Be4CsAs3 in P4/mmm by r²SCAN -> computed minimum vertical band gap 1.135 eV
TiSn3S7Se in R3m, +1% uniaxial strain along [0001] by GW (G0W0@HSE06) -> computed minimum vertical band gap 1.698 eV
Ca4AgAuO6 in Cmcm, at 20 GPa by M08-SO -> computed minimum vertical band gap 5.654 eV
wolframite-type scandium orthotantalate, uniaxial strain ∥ [010]: +2.4% by HSE06 -> computed minimum vertical band gap 5.717 eV
C4H4TlI3N2 in P-1, uniaxial strain ∥ [010]: +1.5% by GW (G0W0@r2SCAN) -> computed minimum vertical band gap 4.035 eV
TiPtS4 in P-3m1 by BEEF-vdW -> computed minimum vertical band gap 0.375 eV
ZnPbP2 in Aem2 by LMBJ -> computed minimum vertical band gap 0.234 eV
Ge4SSe3 in Pm by r2SCAN+rVV10 -> computed minimum vertical band gap 1.117 eV
KLa5S8 in I-4 by HSE06 -> computed minimum vertical band gap 2.840 eV
CH7Ga3O in P-1, -3.6% biaxial strain in (010), no Poisson relaxation by r2SCAN+D3(BJ) -> computed minimum vertical band gap 2.945 eV
Be2Zn3Se3Te2 in Cm by HSE06 -> computed minimum vertical band gap 2.651 eV
Li6PO5I in F-43m, +3% biaxial strain in (001), no Poisson relaxation by DD-PBE0 -> computed minimum vertical band gap 7.979 eV
Pb2HgBa4 in R-3m, constrained to the Sr4HgPb2 lattice by HSE06 -> computed minimum vertical band gap 0.618 eV
Rb4CdAs2 in R-3m by evGW@r2SCAN -> computed minimum vertical band gap 1.862 eV
ScBN2 in R3m by QSGW -> computed minimum vertical band gap 4.409 eV
Na2O8IBr in I-4m2 by PBEsol -> computed minimum vertical band gap 1.954 eV